DFT results

Task: estimate the LDA result for F2 Na4 Se2 Sr1 (P4/mmm) (remark: doubtful).
Answer: hole mass (harmonic mean over directions) 1.329 m_e

Q: What does PBE give for NiAs-type NiSb ((0001) in-plane biaxial strain of -1.5%)?
A: The computed band gap is 0.00 eV.

Q: What does PET-MAD-S 1.6 (machine-learned potential) give for ordered Sn0.5Ge0.5 (P63mc)?
A: The elastic constant C44 is 23.17 GPa, the Poisson's ratio (Hill average) is 0.272, the Vickers hardness (empirical estimate) is 4.127 GPa, the longitudinal speed of sound in a polycrystal is 3.996 km/s, the transverse speed of sound in a polycrystal is 2.236 km/s and the elastic Debye temperature is 241.0 K.

Q: What does PBEsol give for Cd1 F4 Pb1 (R-3m) (remark: doubtful: it includes the strain energy of another functional's geometry)?
A: The formation energy is -2.23 eV/atom.

Q: What does PBEsol give for Ge1 O6 Si2 (C222)?
A: The volume is 14.7 Å³/atom.

Q: What does PET-OMAD-S (machine-learned potential) give for Cu2 S3 Sn1 (Cm) (Imm2 ordering)?
A: The energy relative to the Cc order is -0.814 meV/atom.

Q: What does r²SCAN give for Th2CeO6 (Immm) (+1.6% uniaxial strain along [001], other dimensions held) (remark: doubtful)?
A: The mean electron effective mass is 6.96 m_e.

Task: estimate the HSE06 result for a free-standing 2D crystal of Bi2 In1 Sb1 Te6 (remark: doubtful: the step to a band edge, which was taken from another method's bands, may not hold here).
Answer: electron affinity 4.44 eV